Compound  Symmetry  System  Theory  Remark  Result
α-quartz SiO2  P3221  Au on Si's site, charge -2, spin 1/2, about C1 symmetry, nucleus: O with 2 Si at 1.59 to 1.64 Å, 4.73 Å from the atom with the most spin  hybrid DFT (HSE06)  -  ¹⁷O HFC principal value Aii (lowest in magnitude) -6.04 MHz; principal component of A(¹⁷O) with the second-largest magnitude -6.13 MHz; ¹⁷O HFC principal value Aii (greatest in magnitude) -9.01 MHz; core-polarisation term of the isotropic ¹⁷O HFCC 0.59 MHz
InGaZnO₄ (amorphous)  -  H atom (neighbours Ga at 1.60 Å (which has 3 O), In at 2.39 Å (5 O); nearest O at 2.83 and 2.85 Å) at an O vacancy holding two H (charge +2; as one H on metal and a hydroxyl; the missing O was bonded to 1 In, 1 Ga and 1 Zn; nearest metals Ga at 1.8 Å, In at 2.4 Å, Zn at 2.5 Å, Zn at 3.0 Å and Ga at 3.6 Å)  DFT (r2SCAN)  such values missed their lab check, which had only other elements; a learned potential made the glass  quadrupolar coupling C_Q(²H) 0.066 MHz; η (EFG) 0.12
otherwise H-saturated 4H-SiC(112̄0)  -  reaction H2(g) + Cl* → H* + HCl(g) (exchange with a surface group; the two bonds swap partners) at a surface Si atom, neighbouring C capped by H, 1.07 nm² simulation cell  HSE06-D3(BJ)//r²SCAN+rVV10  not checked against measurements  E_ads before reaction (negative = bound) -0.07 eV; reaction energy after desorption of the gaseous product, relative to the separated reactants 0.99 eV; E_rxn with the gaseous product still adsorbed, relative to the separated reactants 0.77 eV; desorption energy of the gaseous product 0.22 eV
m-hafnium oxide  -  sodium substituting for hafnium, μ_tot(q = +1) = 2 μB, μ_tot(q = 0) = 1 μB  DD-r²SCAN  the same atoms are lower as another defect; such values missed their lab check  vertical emission energy for recombination of a conduction band electron with the defect in charge state +1 3.89 eV